Within hybrid DFT (HSE06), Ga substituting for In in ScInMn2O6 [R3] (1 in 4) (remark: doubtful) is found to have a theoretical largest gap near EF of 1.019 eV.
Within AM05, Ni5Ga2Si [I4/mmm] (remark: doubtful: the average over energy may be far from the value at the Fermi level itself, and can even change the other way) is found to have a density of electronic states g(E) within roughly 0.4 eV on either side of the Fermi level of 0.595 states/eV per atom.
Within PBEsol+DMFT, Mn4FeNi5 [C2/m] is found to have a maximum long-time d-shell magnetic moment in the paramagnetic phase of 3.538 μB and a largest equal-time local magnetic moment of any d shell of 3.690 μB.
Within SevenNet-0 (machine-learned potential), a neutral Yb interstitial in half-Heusler YbPtSb (24-atom simulation cell, with respect to the elemental phases) is found to have a defect formation enthalpy ΔHf of -0.9 eV.
In3GaAs4 [P3m1] was studied in r2SCAN+D4, where its V/N equals 27 Å^3/atom.
Within DFT-PBEsol, the (100) surface of Li2CdSiS4 [I-4] (5.6 Å film) is found to have a specific surface energy of 0.5 J/m2.
Within GAM, Cu substituting for Hg in BaPbHgO2Br2 [Cm] (1 in 4) is found to have a total spin moment per cell of 1.002 μB and a max. atomic spin moment ms of 0.441 μB.
Within DFT (LDA), MgAgInSeS2 [Cm] is found to have a V/N of 24 Å^3/atom.